crystal  space group  case  functional  remark  electron effective mass [electron masses]
HfZrS2Se2  Cm  atomically thin sheet, 1 layer  r2SCAN+D3(BJ)  doubtful  0.41
WMo2S3Se3  Cm  -  PBE+D3(BJ)  doubtful  0.58